{"compound": "In₃CoSc₃Ge₂", "space_group": "P6̄2m", "method": "r2SCAN meta-GGA", "a [Å]": 7.038, "c-axis lattice parameter [Å]": 4.030, "theoretical density [g/cm³]": 6.566, "mean nearest-neighbor separation [Å]": 2.712, "shortest interatomic distance [Å]": 2.649}
{"compound": "SnLa₂Se₅", "space_group": "Pbam", "system": "(100) facet, 4.0 Å thick film", "method": "DFT (PBEsol)", "EA [eV]": 5.09}
{"compound": "Mn₂ZrB₂", "space_group": "I4/mmm", "system": "(100) facet, 8.4 Å thick film", "method": "SevenNet-0 (machine-learned potential)", "specific surface energy [J/m2]": 2.71}
{"compound": "PdCr₃N", "space_group": "Pm3̄m", "system": "O_N center, with 12.5% oxygen", "method": "DFT (PBEsol)", "remark": "not the ground state; doubtful", "a [Å]": 3.787, "average distance from the dopant site to its 6 nearest neighbors [Å]": 1.921, "ΔV_atom/V_atom [%]": 0.073}
{"compound": "Co₈ZrSc₃", "space_group": "R3m", "system": "V_Co× center (site 2 of 4), 36 atoms per supercell", "method": "DFT (PBEsol)", "remark": "doubtful: the cells may be in different spin or electronic states, so their differences needn't come from the stated change", "average DOS within approximately ±0.4 eV of the Fermi level [states/eV per atom]": 1.266}
{"compound": "Co₂Fe₃CrY₂C₂", "space_group": "Fmmm", "method": "DFT (PBEsol)", "theoretical density [g/cm³]": 7.565, "mean nearest-neighbor separation [Å]": 2.103, "a [Å]": 7.771, "lattice parameter b [Å]": 7.782, "c-axis lattice parameter [Å]": 7.830, "mean interatomic distance between iron and its 2 nearest neighbouring atoms [Å]": 1.935}
{"compound": "Hg₄MgSTe₄", "space_group": "I4̄m2", "system": "(100) facet, 9.1 Å thick film", "method": "DFT (PBEsol)", "calculated band gap [eV]": 0.63}
{"compound": "Zn4Se3Te", "space_group": "Amm2", "system": "neutral Se vacancy (site 2 of 2), 32-atom cell, from the pure elements", "method": "r2SCAN meta-GGA", "E_f [eV]": 3.81}
{"compound": "MoWS₃Se", "space_group": "Pmn2₁", "system": "free-standing 2D crystal, number of layers: 3", "method": "DFT-LDA", "calculated minimum vertical band gap [eV]": 1.123}
{"compound": "Bi₂Sc₂K₂Se", "space_group": "I4/mmm", "system": "Sb_Se center, site fraction 1/5", "method": "r2SCAN meta-GGA", "a [Å]": 5.150, "c-axis lattice parameter [Å]": 17.94, "average distance from the dopant site to its 4 nearest neighbors [Å]": 2.666, "ΔV_atom/V_atom [%]": 2.080}
{"compound": "Ag₈Sb", "space_group": "I4/mmm", "system": "(100) facet, 8.7 Å thick film", "method": "WC", "remark": "doubtful", "electron work function [eV]": 4.18}
{"compound": "FeCo2Pt", "space_group": "I-4m2", "system": "(100) surface, 3.6 Å film", "method": "BEEF-vdW", "average DOS within approximately ±0.2 eV of the Fermi level [states/eV per atom]": 1.274, "spin polarisation in the vicinity of the Fermi level [%]": -71.42, "max. atomic spin moment m_s [μB]": 3.032}
{"compound": "Cd₃ZnMg₄S₈", "space_group": "P1", "method": "vdW-DF-C09", "remark": "doubtful: it includes the strain energy of another functional's geometry", "energy relative to the composition-weighted average of MgCdS₂ and MgZnS₂ in their Cm forms [meV/atom]": 1.662}
{"compound": "SrLiP", "space_group": "P6₃/mmc", "system": "(112̄0) facet, 6.5 Å thick film", "method": "r2SCAN meta-GGA", "EA [eV]": 2.66}
{"compound": "NbLi₂F₆", "space_group": "P3̄1m", "system": "(101̄1) facet, 12.5 Å thick film", "method": "r2SCAN+rVV10", "remark": "doubtful: it includes the strain energy of another functional's geometry", "specific surface energy [J/m2]": 0.50}
{"compound": "C11b PdTi₂", "system": "substitutional vanadium impurity at the Ti site, with 25% vanadium", "method": "r2SCAN meta-GGA", "a [Å]": 3.071, "c-axis lattice parameter [Å]": 9.808, "average distance from the dopant site to its 14 nearest neighbors [Å]": 2.897, "ΔV_atom/V_atom [%]": -3.212}